Calculated properties

Pm-3m TbHg(100) on Fm-3m BaF2(111) was studied in r2SCAN+rVV10 (remark: this method failed a lab check: work of separation), where its work of separation equals 0.945 J/m².

Within r2SCAN+rVV10, I-42d CuGaSe2 (101) covered by Im-3m Mo (110) (remark: this method failed a lab check: work of separation) is found to have a work of separation of 2.36 J/m².

P-43m Cu3VSe4 (110) deposited on Ia-3 Dy2O3 (110) was studied in r2SCAN+rVV10 with HSE06 band edges (remark: 4f levels left out), where its valence offset (film less substrate) equals 2.23 eV and its conduction offset (film less substrate) equals -1.57 eV.

Within r2SCAN+rVV10, R-3 Y6WO12 (10-11) covered by R-3m PtCoO2 (0001) is found to have a shortest distance across of 2.04 Å and an interface dipole of 3.30 eV.

Within r2SCAN+rVV10, Rh (001) on TiO2-terminated SrTiO3 (001) is found to have a spacing of 2.14 Å.

Fm-3m Rh(111) on Fm-3m ScB12(111) was studied in r2SCAN+rVV10, where its work of separation equals 5.82 J/m², its shortest distance across equals 2.16 Å and its contact potential equals -0.781 eV.

I-42d CuAlSe2(101) on Fdd2 Sr3As4(110) was studied in r2SCAN+rVV10 with HSE06 band edges, where its valence offset (film less substrate) equals -0.785 eV and its conduction offset (film less substrate) equals 0.394 eV.

HfNI on SnS was studied in r2SCAN+rVV10 with HSE06 band edges (remark: this method failed a lab check: barrier for holes), where its hole barrier from the lower sheet into the upper equals 0.203 eV.

Within r2SCAN+rVV10, monolayer SnO on W(100) (remark: the sheet didn't stay whole) is found to have a unrelaxed work of separation of 2.52 J/m², a spacing of 2.52 Å, a work function of the contact of 4.22 eV and a change of vacuum level on adding the sheet of -0.0962 eV.

Within r2SCAN+rVV10 with HSE06 band edges, Fddd RuGa2 (111) deposited on Pnma CaH2 (011) is found to have a valence offset (film less substrate) of 3.36 eV and a conduction offset (film less substrate) of -0.179 eV.

the KNb0.75Ta0.25O3/Ba0.5Ca0.5Zr0.25Hf0.75O3 interface on SrZr0.75Sn0.25O3(001) was studied in a dielectric-dependent hybrid+SOC (remark: this method failed a lab check: barrier for electrons), where its electron barrier from the first layer into the second equals 2.48 eV.

Within r2SCAN+rVV10 with HSE06 band edges, Pm-3m RuAl(100) on R-3c GaBO3(10-11) (remark: this method failed a lab check: a barrier's change between two metals on one substrate) is found to have an electron barrier of 1.94 eV and a hole barrier of 4.37 eV.